First-principles data

1. O interstitial (O_i) near the interface, o-HfO₂(100) on a-SiO₂, 6.2 Å from interface 2 in a-SiO₂, bonded to 2 Si for q = 0 and to 2 Si for q = -2: r2SCAN meta-GGA (remark: one site in one model; its depth differs with its charge; the same calculation in HSE06 missed its lab check) ε(0/-2) − E_VBM (orthorhombic HfO₂) 1.98 eV